First-principles data

Task: estimate the r²SCAN result for Sr8Mg2Ag [C2/m].
Answer: mean Sr Bader volume 31.9 Å3, mean Mg Bader volume 78.8 Å3 and mean Ag Bader volume 69.1 Å3

Q: What does r²SCAN give for CuAgAu2 [Pmm2]?
A: The CIE 1976 lightness is 85, the a* (CIELAB colour) is 3, the b* coordinate in CIELAB colour space is 8 and the chroma (C*_ab) is 9.